r²SCAN+rVV10 run on C₁₂H₁₅N₃S₂ (Cc) finished: electron effective mass m_e* at 5° from c = 7.8 m0, effective electron mass in the b direction = 23 m0, effective electron mass at 5° to the a* axis = 34 m0